According to PBEsol ΔSCF on r2SCAN+rVV10 geometries, a surface Ti atom (bonded to 5 N, and to C of the adsorbate; 0.1 Å below the adsorbate-free surface's top heavy atom) beside intact adsorbed AlEt3 on bare TiN(100) (coverage 0.86 per nm²) (remark: its lab check passed, but had no case like this) has a core-level Ti 2p3/2 binding-energy shift (relative to the substrate's own line) of 0.03 eV.
According to r²SCAN, In on Al's site in α-AlF3 in R-3c has a Bader charge of the In atom (defect charge 0) of 2.27 e, a Bader charge of the In atom (defect charge -1) of 1.68 e and a Bader charge of the In atom (defect charge -2) of 1.00 e.